Calculations on Hf at the Sn position (Hf$_{Sn}$) in ZrSnS$_2$Se$_2$ in No. 164 (1 out of 4) with r²SCAN+rVV10 (remark: doubtful: it includes the strain energy of another functional's geometry) yield a substitution energy E$_{sub}$ of -3.33 eV.

With Hartree-Fock, we obtain for Si at the O position (Si$_{O}$) (site 3 of 5) in B-type yttria (1 out of 27) a calculated energy separation between the highest filled and lowest empty states of 8.080 eV.